MACE-MPA-0 (machine-learned potential) predicts that NbIr2 (#141) has a volume of 15.6 Å3/atom.

MS-PBEl gives an Al2SiSe(110) slab (#122) (thickness t = 10.1 Å) an electron affinity (EA) of 4.43 eV.

HSE06 gives a Ti2Al(10-10) slab (#189) (thickness t = 17.3 Å) a N(E) within ~0.2 eV of E_F of 0.368 states/eV per atom.

r2SCAN predicts that W7Co6 (#166) has a ΔE_f of 0.08 eV atom⁻¹.

r2SCAN gives a CsHg2GaTe4(001) slab (#23) (thickness t = 4.7 Å) a calculated band gap of 2.35 eV.

HISS predicts that a 2D slab of Sb2STe2 (#166) (1L) has an ionization energy of 5.41 eV.

r2SCAN predicts that a neutral In-site vacancy in HfTiInAl (#99) (32-atom supercell, elemental reference states) has an E_f of 2.26 eV.

HSE06 gives the (11-20) surface of RuIrPd (P3m1) (4.1 Å film) a calculated band gap of 0.00 eV.

rMS-RPBEl predicts that Co replacing Ni in epsilon-FeSi-type nickel monosilicide (1/16 substitution) (remark: doubtful: it includes the strain energy of another functional's geometry) has a substitution energy E_sub of -0.46 eV.

MACE-MPA-0 (machine-learned potential) predicts that ScAl5N6 (P31m) has a Hill-averaged shear modulus G_H of 90.81 GPa, a VRH Young's modulus of 229.9 GPa, a C11 of 312.7 GPa, a C12 of 123.4 GPa, a C13 of 97.81 GPa and a C33 of 230.4 GPa.

HSE06 gives Te replacing As in In6N2P3As (#8) (1/4 substitution) a calculated energy gap between occupied and unoccupied states of 0.000 eV.

r2SCAN+D3(BJ) predicts that AlSeCl (#156) has a Hill-averaged shear modulus G_H of 14.34 GPa, a VRH Young's modulus of 36.02 GPa, a C11 of 80.58 GPa, a C12 of 23.62 GPa, a C13 of 5.25 GPa and a C33 of 28.08 GPa.

HSE06 predicts that LaLu5Nb2O14 (C2/m) (remark: doubtful: the cell and its end members may not have kept one structure) has a mixing energy relative to La3NbO7 and Lu3NbO7 in the Cmcm structure of -22.75 meV atom⁻¹.

r2SCAN-L gives a 2D slab of ZrSnS2Se2 (#12) (2L) an electron affinity (EA) of 6.01 eV.

BEEF-vdW gives a WPt4Cu3(100) slab (#139) (thickness t = 7.8 Å) a work function Φ of 5.29 eV.

SCAN+rVV10 predicts that Te substituting for Ga in wurtzite GaN (P63mc) (1 in 18) (remark: doubtful: it includes the strain energy of another functional's geometry) has a substitution energy E_sub of 6.82 eV.

r2SCAN gives a ZrIrP(100) slab (#62) (thickness t = 9.7 Å) a surface energy σ of 2.47 J/m².

PET-OMAD-S (machine-learned potential) predicts that MgLaPt4Al2 (#166) has a volume of 17.5 Å3/atom.

r2SCAN gives a thin film exposing the (11-20) face of TaCo2NiSi5 (around 8 Å in thickness, indices relative to the ordered structure's axes, outermost Co exchanged for Ru) a work function Φ of 4.78 eV.

LDA gives ScAgZrS4 (Imma) a calculated maximum gap around the Fermi energy of 0.400 eV and a calculated energy gap between occupied and unoccupied states of 0.400 eV.

PBEsol gives a Cs3RbK2Sb2(11-20) slab (#156) (thickness t = 15.4 Å) an ionization energy of 2.39 eV.

r2SCAN+SOC predicts that a Ti6CuTe2(10-10) slab (#189) (thickness t = 6.1 Å) has a N(E) within ~0.2 eV of E_F of 1.538 states/eV per atom.

vdW-DF-cx gives a 2D slab of ordered Sb2S1.5Te1.5 (#10) (1L) an electron affinity (EA) of 5.04 eV.

rVV10 gives Nb2WMo2S10 (#8) a N(E) within ~0.4 eV of E_F of 0.409 states/eV per atom.